Simulation summary

Within r²SCAN, calcium interstitial migration in quartz-type GeO2 (path: the lowest for long-range travel along one line, charge +2) (remark: not checked against measurements) is found to have a migration barrier E_m of 0.24 eV, a pressure derivative of the migration barrier, dE_m/dP of 1.2 Å3, a strain derivative of the migration barrier for biaxial strain in the (001) plane (tensile positive) of -11 meV/%, a lower limit over orientations of the slope of hopping barrier versus tensile strain, uniaxial loading along [100] of -67 meV/% and a largest (most positive) strain coefficient of the migration energy among orientations, under uniaxial tension along [100] of 30 meV/%.

Within r²SCAN+rVV10, a 4-atom Co cluster on bare AlN(10-10) (lowest heaped or upright form) is found to have a min. d(Co–Co), intracluster of 2.23 Å, a d_min to surface N of 1.89 Å, a net Bader charge of the cluster of -0.18 e, a net Hirshfeld spin moment of the cluster of 8.0 μB and a cluster–support adhesion energy, E_adh (gas-phase cluster fixed in the adsorbed geometry as reference, positive for binding) of 6.12 eV.

a vacant N site with F introduced at the defect near the boundary between Si3N4 and (001)-oriented Si (d_int = 3.7 Å (in a-Si3N4, from interface #1)) was studied in HISS (remark: one site in one model; not checked against measurements), where its passivation reaction energy ΔE_r (products minus reactants, F2 molecules as the atom reservoir, E_F at mid-gap of Si) equals -4.66 eV and its ΔE_rxn for passivation (HF in, 1/2 H2 out, E_F at Si midgap, neg. = exothermic) equals -1.62 eV.

The reaction O-BCl2* + H2O → O-BCl(OH)* + HCl (co-reactant's ligand exchange; following O-H* + BCl3 → O-BCl2* + HCl; the grafted B is bonded to two O of the surface) on hydroxylated monoclinic HfO2(-111), with 2.3 terminal OH and 2.3 bridging OH per nm² (1.31 nm² cell) was studied in rev-vdW-DF2//r²SCAN+rVV10 (remark: not checked against measurements; other bonds change too; the reference surface relaxed to a lower form), where its reaction energy with reactants and products at infinite separation equals 0.30 eV, its reaction energy ΔE from non-interacting reactants to adsorbed products, desorption not included equals -0.19 eV and its desorption energy of the gas-phase product equals 0.49 eV.

HBr-covered Si(100), 6.8 molecules/nm² adsorbed on the clean p(2×2) buckled-dimer reconstruction (lateral cell area of 1.18 nm²) was studied in r²SCAN+rVV10 (remark: a rebuilt layer, which a real surface needn't reach), where its Q_Bader (mean, after modification) of surface Si bonded to 1 added H equals 0.74 e and its mean Si–Si back-bond length after modification, intact back bonds of surface Si bonded to 1 added H equals 2.357 Å.

Within RPBE, Ru on W sites at the (211) twin boundary in C11b WSi2 (1 solute atom per 0.85 nm²) (remark: not checked against measurements) is found to have a ΔW_sep per solute atom (Rice-Wang), solute at the most stable site of either fracture surface, negative for embrittlement of -1.05 eV.

Within HSE06 on r²SCAN geometries, an O atom (bonded to 3 Ga at 1.86 to 1.94 Å) (the lower in coupling of 2 such) in amorphous ternary oxide containing indium and gallium in a mole ratio of 1 to 5 (no defects, quench #7) (remark: such values missed their lab check; a learned potential made the glass) is found to have an electric quadrupole coupling constant C_Q of the O-17 nucleus of 5.27 MHz.

gaseous ZrCl3(hmds) (name: (bis(trimethylsilyl)amido)trichlorozirconium) was studied in ωB97X-D3(BJ), where its largest ∠Cl–Zr–N equals 114 deg.

Within r²SCAN, a cadmium-for-carbon substitution (Cd_C) in trigonal Ta2C [P-3m1, No. 164] is found to have a Cd Bader charge of -0.73 e, a local magnetic moment on Cd of 0 μB, a V_rel of 18.1 Å3, a minimum Cd-Ta distance of 2.51 Å and a minimum Cd-C distance of 3.14 Å.

the gas-phase silylation Pt(MeCp)(CH3)3 + SiHCl3 → Pt(SiCl3)(MeCp)(CH3)2 + CH4 was studied in PW6B95-D3(BJ)//ωB97X-D3(BJ) (remark: not checked against measurements; part of the path wasn't followed, so the barrier may be higher), where its enthalpy of activation at 298 K (singlet pathway, from separated reactants) equals 122.0 kJ mol⁻¹.

Zr on Ni's site in Ni2Al3 [P-3m1] was studied in RPBE on r²SCAN geometries (remark: not checked against measurements), where its heat of solution of zirconium (references: bulk Zr and bulk Ni) equals 2.49 eV.

Ge on Y's site next to Si on Y's site in cubic Y2O3 [Ia-3] (charge 0, on the Y site with 6 O at 2.25 to 2.33 Å and the Y site with 6 O at 2.28 Å, atom: Ge with 3 O at 1.89 to 2.04 Å, part of the defect) was studied in r²SCAN ΔSCF (remark: such values missed their lab check), where its Ge 2p core-level binding energy shift relative to substitutional Ge on the Y site in charge state +1 equals -1.77 eV, its Ge 2p initial-state CLS vs. Ge_Y (q = +1) equals -1.65 eV and its final-state contribution to the Ge 2p core-level shift relative to Ge on the Y site in charge state +1 equals -0.12 eV.